{"compound": "antiparallel bilayer of H-WTe2 on HfS2 in AbC BaB stacking", "system": "sites labeled bottom to top, uppercase for anions and lowercase for cations, strained to the same lattice parameter", "method": "r2SCAN+rVV10", "remark": "not checked against measurements; rough, as the gap is nearly or fully closed", "energy relative to AbC AcA stacking [meV per unit cell]": 26.76, "interlayer distance between facing atomic planes [Å]": 3.421, "ΔV (top vacuum − bottom vacuum) [mV]": 272.6, "ω_shear (rigid layers) [cm⁻¹]": 9.1, "rigid-layer LBM frequency [cm⁻¹]": 25.0, "interlayer charge transfer (electrons moved from the lower to the upper layer) [×10¹² cm⁻²]": -8.08}